{"compound": "beta-AuSe", "space_group": "C2/m", "system": "Zn substituting for Au (4-fold site), 1 in 16", "method": "PBE+D3(BJ)", "density of states within about 0.4 eV of the Fermi energy [states/eV per atom]": 0.222}
{"compound": "Zr2Ta5C7", "space_group": "C2/m", "system": "neutral C vacancy (site 2 of 4), 28-atom cell", "method": "GGA-PBE", "density of states within about 0.4 eV of the Fermi energy [states/eV per atom]": 0.300}
{"compound": "Hf2VSe6", "system": "free-standing 2D crystal", "method": "MS2", "density of states within about 0.4 eV of the Fermi energy [states/eV per atom]": 0.279, "spin polarization around the Fermi energy [%]": 63.76, "largest local magnetic moment (spin contribution) [μB]": 1.386}
{"compound": "ordered PtPdGe0.5Sn0.5", "space_group": "Pmmm", "system": "indium at the palladium position (InPd), doped with 12.5% indium", "method": "GGA-PBE", "density of states within about 0.4 eV of the Fermi energy [states/eV per atom]": 0.339}
{"compound": "CsCl-type LiHg", "space_group": "Pm-3m", "system": "Pb substituting for Hg, 1 in 16", "method": "SCAN", "density of states within about 0.4 eV of the Fermi energy [states/eV per atom]": 0.294}
{"compound": "HfTi2N3", "space_group": "P-3m1", "system": "neutral Hf vacancy, 24-atom cell", "method": "r2SCAN meta-GGA", "density of states within about 0.4 eV of the Fermi energy [states/eV per atom]": 0.336}
{"compound": "PtPdGeSi", "space_group": "Pmn21", "system": "gallium at the germanium position (GaGe), doped with 25% gallium", "method": "r2SCAN meta-GGA", "density of states within about 0.4 eV of the Fermi energy [states/eV per atom]": 0.238}
{"compound": "ZrNbSn4S6Se6", "space_group": "P3m1", "method": "GGA-PBEsol", "density of states within about 0.4 eV of the Fermi energy [states/eV per atom]": 0.166}
{"compound": "IrPtNiAl3", "space_group": "P4mm", "system": "neutral Ni-on-Al antisite (next to 5 Al, 4 Ni and 4 Pt), 24-atom cell", "method": "GGA-PBEsol", "density of states within about 0.4 eV of the Fermi energy [states/eV per atom]": 0.414}
{"compound": "Ca4In2N", "space_group": "I41/amd", "system": "Se substituting for N, 1 in 4", "method": "r2SCAN meta-GGA", "density of states within about 0.4 eV of the Fermi energy [states/eV per atom]": 0.241}
{"compound": "NbMoSe2Te2", "space_group": "P3m1", "system": "aluminum at the molybdenum position (AlMo), 1-in-4 replacement", "method": "GGA-PBE", "density of states within about 0.4 eV of the Fermi energy [states/eV per atom]": 0.585}
{"compound": "MgHfB4", "space_group": "Pmmm", "system": "Ag substituting for Mg, 1 in 4", "method": "GGA-PBE", "density of states within about 0.4 eV of the Fermi energy [states/eV per atom]": 0.214}
{"compound": "ordered Ta0.6Nb0.4C", "space_group": "C2/m", "method": "DFT-LDA", "density of states within about 0.4 eV of the Fermi energy [states/eV per atom]": 0.329}
{"compound": "InBP2", "space_group": "R3m", "system": "Ge substituting for P (4-fold site), 1 in 14", "method": "vdW-DF", "density of states within about 0.4 eV of the Fermi energy [states/eV per atom]": 0.185}
{"compound": "Ge3C", "space_group": "R3m", "system": "neutral C-on-Ge antisite (next to 3 C), 28-atom cell", "method": "DFT-LDA", "density of states within about 0.4 eV of the Fermi energy [states/eV per atom]": 0.200}
{"compound": "ordered Sn0.5625Si0.4375", "space_group": "Cmm2", "method": "GGA-PBEsol", "density of states within about 0.4 eV of the Fermi energy [states/eV per atom]": 0.085}
{"compound": "Zr4WC5", "space_group": "R-3m", "system": "neutral missing zirconium atom (VZr) (site 2 of 2), 30-site supercell", "method": "WC", "density of states within about 0.4 eV of the Fermi energy [states/eV per atom]": 0.395}
{"compound": "HfTaMoSi6", "space_group": "P2", "system": "W substituting for Ta, 1 in 4", "method": "GGA-PBEsol", "density of states within about 0.4 eV of the Fermi energy [states/eV per atom]": 0.285}
{"compound": "D011 nickel trialuminide", "system": "gallium at the aluminum position (GaAl) (9-fold site), doped with 8.33% gallium", "method": "MS2", "density of states within about 0.4 eV of the Fermi energy [states/eV per atom]": 0.278}
{"compound": "ZrPtS2Se2", "space_group": "P-3m1", "system": "phosphorus at the selenium position (PSe) (next to 3 Zr), 1-in-16 replacement", "method": "r2SCAN meta-GGA", "density of states within about 0.4 eV of the Fermi energy [states/eV per atom]": 0.110}
{"compound": "NiCu2Al", "space_group": "P2/m", "system": "at a (010) biaxial strain of +3.6%, indices referred to the ordered structure's axes", "method": "r2SCAN meta-GGA", "density of states within about 0.4 eV of the Fermi energy [states/eV per atom]": 0.415}
{"compound": "Ta3Ga", "space_group": "Pm-3n", "method": "DFT-LDA", "density of states within about 0.4 eV of the Fermi energy [states/eV per atom]": 1.209}
{"compound": "Ni2B", "space_group": "I4/mcm", "method": "DFT-LDA", "density of states within about 0.4 eV of the Fermi energy [states/eV per atom]": 0.646}
{"compound": "TiNbAl6", "space_group": "C2/m", "system": "zinc at the aluminum position (ZnAl) (next to 8 Al, 1 Nb and 3 Ti), 1-in-18 replacement", "method": "GGA-PBE", "density of states within about 0.4 eV of the Fermi energy [states/eV per atom]": 0.355}
{"compound": "TaCoW2", "space_group": "F-43m", "system": "neutral missing tungsten atom (VW) (next to 4 Co and 4 W), 32-site supercell", "method": "TPSS", "remark": "not the ground state", "density of states within about 0.4 eV of the Fermi energy [states/eV per atom]": 0.661, "spin polarization around the Fermi energy [%]": 18.14, "total spin magnetic moment of the cell [μB]": 10.07, "largest local magnetic moment (spin contribution) [μB]": 1.335}
{"compound": "TiTa3Nb2C3", "space_group": "Cm", "method": "r2SCAN meta-GGA", "density of states within about 0.4 eV of the Fermi energy [states/eV per atom]": 0.411}
{"compound": "Zr6C5N", "space_group": "P-3m1", "method": "LAK", "density of states within about 0.4 eV of the Fermi energy [states/eV per atom]": 0.148}
{"compound": "ordered W0.875Mo0.125", "space_group": "P-4m2", "system": "zirconium at the tungsten position (ZrW) (site 2 of 3), doped with 7.14% zirconium", "method": "LAK", "density of states within about 0.4 eV of the Fermi energy [states/eV per atom]": 0.462}
{"compound": "C14 Be2Mo", "space_group": "P63/mmc", "system": "neutral missing molybdenum atom (VMo), 36-site supercell", "method": "GGA-PBEsol", "density of states within about 0.4 eV of the Fermi energy [states/eV per atom]": 0.315}
{"compound": "ZrTiNbN3", "space_group": "Imm2", "system": "neutral missing zirconium atom (VZr), 30-site supercell", "method": "GGA-PBE", "density of states within about 0.4 eV of the Fermi energy [states/eV per atom]": 0.377}
{"compound": "NiAs-type PtSn", "space_group": "P63/mmc", "method": "GGA-PBE", "density of states within about 0.4 eV of the Fermi energy [states/eV per atom]": 0.403}
{"compound": "TiNbW2S4Se4", "space_group": "P-6m2", "system": "antimony at the selenium position (SbSe) (site 1 of 2), doped with 6.25% antimony", "method": "r2SCAN+D3(BJ)-ATM", "density of states within about 0.4 eV of the Fermi energy [states/eV per atom]": 0.448}